{"compound": "a-InGaZnO (In:Ga:Zn = 2:3:1)", "system": "O atom (bonded to 3 Ga; 3.43 Å from the defect) at an O vacancy holding two H (charge +2; as one H on metal and a hydroxyl; the missing O was bonded to 2 In and 2 Ga; nearest metals Ga at 1.9 Å, Ga at 2.4 Å, In at 2.5 Å, In at 3.0 Å and In at 3.4 Å)", "method": "r²SCAN", "remark": "such values missed their lab check; a learned potential made the glass", "¹⁷O C_Q [MHz]": 4.44, "quadrupolar asymmetry": 0.45}
{"compound": "underdense amorphous InGaZnO4 of density 4.75 g/cm³", "system": "O atom (bonded to 2 Ga and 1 Zn; to 1 In, 2 Ga and 1 Zn without the defect; 3.96 Å from the defect) at an O vacancy (charge +2; the missing O was bonded to 1 In and 3 Zn; nearest metals Zn at 2.0 Å, Zn at 2.5 Å, In at 2.5 Å, Zn at 2.9 Å and Zn at 3.2 Å)", "method": "r²SCAN", "remark": "such values missed their lab check; a learned potential made the glass", "¹⁷O C_Q [MHz]": 2.44, "quadrupolar asymmetry": 0.77}
{"compound": "a-Ga-Zn-O (cation ratio Ga:Zn = 1:5)", "system": "O atom (bonded to 4 Zn; 3.96 Å from the defect) at interstitial H (charge -1; as H on metal; nearest metals Zn at 1.7 Å, Zn at 1.8 Å, Zn at 2.8 Å, Zn at 3.3 Å and Zn at 3.4 Å)", "method": "r²SCAN", "remark": "such values missed their lab check; a learned potential made the glass; usually not the lowest form at this charge", "¹⁷O C_Q [MHz]": -2.37, "quadrupolar asymmetry": 0.34}
{"compound": "a-Ga-Zn-O (cation ratio Ga:Zn = 5:1)", "system": "O atom (bonded to 3 Ga; 2.23 Å from the defect) at an O vacancy holding one H (charge +1; as H on metal; the missing O was bonded to 3 Ga; nearest metals Ga at 1.9 Å, Ga at 2.0 Å, Ga at 2.3 Å, Ga at 3.4 Å and Ga at 3.4 Å)", "method": "LAK on r2SCAN geometries", "remark": "such values missed their lab check; a learned potential made the glass", "¹⁷O C_Q [MHz]": 4.78}
{"compound": "a-In-Zn-O (cation ratio In:Zn = 1:5)", "system": "O atom (bonded to 2 In and 3 Zn at 2.10 to 2.41 Å), quenched, defect-free, sample ID 6", "method": "r2SCAN with semicore states", "remark": "such values missed their lab check; a learned potential made the glass", "¹⁷O C_Q [MHz]": 1.46}
{"compound": "a-InGaZnO (In:Ga:Zn = 1:3:6)", "system": "O atom (bonded to 1 Ga and 2 Zn at 1.82 to 1.97 Å), quenched, defect-free, sample ID 8", "method": "LAK on r2SCAN geometries", "remark": "such values missed their lab check; a learned potential made the glass", "¹⁷O C_Q [MHz]": 4.80}
{"compound": "a-InGaZnO (In:Ga:Zn = 3:2:1)", "system": "O atom (bonded to 1 In and 2 Ga at 1.90 to 2.07 Å), quenched, defect-free, sample ID 3", "method": "LAK on r2SCAN geometries", "remark": "such values missed their lab check; a learned potential made the glass", "¹⁷O C_Q [MHz]": 3.79}
{"compound": "a-Ga-Zn-O (cation ratio Ga:Zn = 2:1)", "system": "O atom (bonded to 2 Ga and 1 Zn; 2.58 Å from the defect) at an O vacancy with one H 2.6 Å away (charge -1; as H on metal; the missing O was bonded to 3 Ga; the metals nearest to the vacant site are Ga at 1.4 Å, Ga at 1.6 Å, Ga at 2.2 Å, Ga at 3.4 Å and Zn at 3.4 Å)", "method": "r²SCAN", "remark": "such values missed their lab check; a learned potential made the glass; metals trap two of the electrons", "¹⁷O C_Q [MHz]": 5.83, "quadrupolar asymmetry": 0.37}
{"compound": "a-InGaZnO (In:Ga:Zn = 10:1:1)", "system": "O atom (bonded to 3 In; 3.66 Å from the defect) at interstitial H (charge -1; as H on metal; nearest metals In at 1.8 Å, Ga at 2.3 Å, In at 2.9 Å, In at 2.9 Å and In at 3.7 Å)", "method": "r²SCAN", "remark": "such values missed their lab check; a learned potential made the glass; usually not the lowest form at this charge", "¹⁷O C_Q [MHz]": 4.89, "quadrupolar asymmetry": 0.36}
{"compound": "amorphous In-Ga oxide (In:Ga = 1:5)", "system": "O atom (bonded to 3 Ga at 1.86 to 1.99 Å), defect-free, quenched sample 3", "method": "r2SCAN with semicore states", "remark": "such values missed their lab check; a learned potential made the glass", "¹⁷O C_Q [MHz]": 5.38}
{"compound": "a-In-Ga-O (cation ratio In:Ga = 1:2)", "system": "O atom (bonded to 1 In and 2 Ga; to 2 In and 2 Ga without the defect; 2.96 Å from the defect) at an O vacancy holding one H (charge -1; as H on metal; the missing O was bonded to 3 Ga; nearest metals Ga at 1.6 Å, Ga at 2.1 Å, Ga at 2.9 Å, In at 3.1 Å and In at 3.4 Å)", "method": "HSE06 on r2SCAN geometries", "remark": "such values missed their lab check; a learned potential made the glass; metals trap two of the electrons, and in HSE06 such forms are almost never as stable as charge +1; includes a lasting rearrangement of the glass", "¹⁷O C_Q [MHz]": 6.38}
{"compound": "a-InGaZnO (In:Ga:Zn = 3:1:1)", "system": "O atom (bonded to 2 In and 1 Ga; 3.91 Å from the defect) at an O vacancy with one H 3.9 Å away (charge -1; as H on metal; the missing O was bonded to 2 In and 1 Zn; the metals nearest to the vacant site are Ga at 1.1 Å, Zn at 1.8 Å, Zn at 2.0 Å, In at 3.3 Å and Zn at 3.4 Å)", "method": "r²SCAN", "remark": "such values missed their lab check; a learned potential made the glass; it may ionize in a larger cell; metals trap two of the electrons, and in HSE06 such forms are almost never as stable as charge +1", "¹⁷O C_Q [MHz]": 5.46, "quadrupolar asymmetry": 0.12}
{"compound": "a-In-Zn-O (cation ratio In:Zn = 5:1)", "system": "O atom (bonded to 4 In at 2.15 to 2.22 Å), quenched, defect-free, sample ID 7", "method": "r2SCAN with semicore states", "remark": "such values missed their lab check; a learned potential made the glass; the sign means little, as η is near 1", "¹⁷O C_Q [MHz]": 1.19}
{"compound": "a-In-Ga-O (cation ratio In:Ga = 2:1)", "system": "O atom (bonded to 3 In; 2.95 Å from the defect) at an O vacancy (charge +2; the missing O was bonded to 2 In and 1 Ga; nearest metals Ga at 2.1 Å, In at 2.3 Å, In at 2.4 Å, In at 3.4 Å and In at 3.6 Å)", "method": "LAK on r2SCAN geometries", "remark": "such values missed their lab check; a learned potential made the glass", "¹⁷O C_Q [MHz]": 5.56}
{"compound": "a-In-Zn-O (cation ratio In:Zn = 1:2)", "system": "O atom (bonded to 2 In and 1 Zn; to 2 In and 2 Zn without the defect; 2.71 Å from the defect) at interstitial H (charge +1; as a hydroxyl; nearest metals Zn at 2.3 Å, In at 2.7 Å, Zn at 2.8 Å, In at 2.9 Å and Zn at 3.0 Å)", "method": "LAK on r2SCAN geometries", "remark": "such values missed their lab check; a learned potential made the glass; includes a lasting rearrangement of the glass", "¹⁷O C_Q [MHz]": 4.77}
{"compound": "a-InGaZnO (In:Ga:Zn = 2:1:3)", "system": "O atom (bonded to 1 In, 1 Ga and 2 Zn at 1.84 to 2.54 Å), quenched, defect-free, sample ID 3", "method": "LAK on r2SCAN geometries", "remark": "such values missed their lab check; a learned potential made the glass", "¹⁷O C_Q [MHz]": 2.82}
{"compound": "amorphous In-Ga-Zn oxide (In:Ga:Zn = 2:1:1)", "system": "O atom (bonded to 3 In; to 4 In without the defect; 3.29 Å from the defect) at interstitial H (charge +1; as a hydroxyl; nearest metals Zn at 2.6 Å, In at 2.7 Å, In at 3.0 Å, In at 3.0 Å and In at 3.0 Å)", "method": "HSE06 on r2SCAN geometries", "remark": "such values missed their lab check; a learned potential made the glass; includes a lasting rearrangement of the glass", "¹⁷O C_Q [MHz]": 5.64}
{"compound": "amorphous Ga2O3 (a-Ga2O3)", "system": "O atom (bonded to 3 Ga; 2.67 Å from the defect) at an O vacancy holding one H (charge +1; as H on metal; the missing O was bonded to 3 Ga; nearest metals Ga at 1.7 Å, Ga at 2.1 Å, Ga at 2.3 Å, Ga at 3.3 Å and Ga at 3.3 Å)", "method": "HSE06 on r2SCAN geometries", "remark": "such values missed their lab check; a learned potential made the glass", "¹⁷O C_Q [MHz]": 6.73}
{"compound": "a-Ga-Zn-O (cation ratio Ga:Zn = 1:1)", "system": "O atom (of a hydroxyl; neighbours Zn at 1.99 Å (which has 4 O), Zn at 2.01 Å (4 O), Zn at 2.04 Å (4 O); H at 1.028 Å; 1.03 Å from the defect) at interstitial H (charge -1; as a hydroxyl; nearest metals Zn at 2.2 Å, Zn at 2.3 Å, Zn at 2.4 Å, Zn at 2.5 Å and Zn at 2.8 Å)", "method": "LAK on r2SCAN geometries", "remark": "such values missed their lab check; a learned potential made the glass; metals trap two of the electrons; includes a lasting rearrangement of the glass", "¹⁷O C_Q [MHz]": -3.08, "quadrupolar asymmetry": 0.75}
{"compound": "a-InGaZnO (In:Ga:Zn = 1:2:1)", "system": "O atom (bonded to 2 In and 2 Ga; 2.84 Å from the defect) at an O vacancy holding one H (charge +1; as H on metal; the missing O was bonded to 1 In and 2 Ga; nearest metals Ga at 1.9 Å, In at 2.1 Å, Ga at 2.4 Å, Zn at 2.8 Å and In at 3.6 Å)", "method": "LAK on r2SCAN geometries", "remark": "such values missed their lab check; a learned potential made the glass", "¹⁷O C_Q [MHz]": -2.18}
{"compound": "amorphous In2O3 (a-In2O3)", "system": "O atom (bonded to 3 In; 2.64 Å from the defect) at interstitial H (charge -1; as H on metal; nearest metals In at 1.7 Å, In at 2.2 Å, In at 2.6 Å, In at 2.8 Å and In at 2.9 Å)", "method": "LAK on r2SCAN geometries", "remark": "such values missed their lab check; a learned potential made the glass; usually not the lowest form at this charge", "¹⁷O C_Q [MHz]": 3.22}
{"compound": "amorphous In-Ga-Zn oxide (In:Ga:Zn = 4:1:1)", "system": "O atom (bonded to 3 In at 2.04 to 2.22 Å), defect-free, quenched sample 7", "method": "r2SCAN with semicore states", "remark": "such values missed their lab check; a learned potential made the glass", "¹⁷O C_Q [MHz]": 5.06}
{"compound": "a-In-Ga-O (cation ratio In:Ga = 1:1)", "system": "O atom (bonded to 2 In and 1 Ga at 1.86 to 2.18 Å), quenched, defect-free, sample ID 8", "method": "LAK on r2SCAN geometries", "remark": "such values missed their lab check; a learned potential made the glass", "¹⁷O C_Q [MHz]": 5.02}
{"compound": "a-In-Ga-O (cation ratio In:Ga = 3:1)", "system": "O atom (bonded to 3 In and 1 Ga; 2.76 Å from the defect) at an O vacancy (charge 0; the missing O was bonded to 2 In and 2 Ga; nearest metals Ga at 1.5 Å, Ga at 1.7 Å, In at 2.5 Å, In at 2.7 Å and In at 3.6 Å)", "method": "LAK on r2SCAN geometries", "remark": "such values missed their lab check; a learned potential made the glass", "¹⁷O C_Q [MHz]": 1.45}